| Compound | Symmetry | Theory | Result |
|---|---|---|---|
| Ta2WMo2Si3 | Ibam | r²SCAN | R at λ = 450 nm 54 %; R at λ = 550 nm 54 %; R at λ = 633 nm 56 %; R at λ = 650 nm 57 % |
| Fe2Ni5 | C2/c, No. 15 | r²SCAN | Fe local moment 3.08 μ_B |
| Pd8AlSb2 | Immm, No. 71 | r²SCAN | mean imaginary part of the interband dielectric function from 800 to 2500 nm 39 |
| whewellite (CaC2O4·H2O) | - | r²SCAN+rVV10 | conduction-band effective mass 5.70 m_e |